DFT-PBEsol predicts that ZnMgSeTe (space group No. 9) has a mean distance from the Mg site to its 4 nearest neighbours of 2.677 Å.
DFT-r2SCAN predicts that Mg3CdSe2STe (space group No. 8) has a mean distance from the Mg site to its 4 nearest neighbours of 2.602 Å.
DFT-HSE06 predicts that MgZn3SSe3 (space group Cm) has a mean distance from the Mg site to its 4 nearest neighbours of 2.528 Å.
DFT-HSE06 predicts that Mg4SSeTe2 (space group No. 8) has a mean distance from the Mg site to its 4 nearest neighbours of 2.661 Å.
DFT-r2SCAN predicts that MgCdSn2SbAs3 (space group Cm) has a mean distance from the Mg site to its 4 nearest neighbours of 2.645 Å.
DFT-PBEsol gives Mg4PbTe2Se3 (space group No. 8) a mean distance from the Mg site to its 4 nearest neighbours of 2.674 Å.
HSE06+D3 predicts that MgOBr (space group C2/m) has a mean distance from the Mg site to its 4 nearest neighbours of 2.215 Å.
DFT-HSE06 predicts that Mg2CdHgS3Se (space group Pm) has a mean distance from the Mg site to its 4 nearest neighbours of 2.489 Å.
DFT-PBEsol predicts that Zn2Mg2Se3Te (space group No. 5) has a mean distance from the Mg site to its 4 nearest neighbours of 2.622 Å.
DFT-PBEsol gives Mg4Hg2Se2TeS3 (space group C2) a mean distance from the Mg site to its 4 nearest neighbours of 2.563 Å.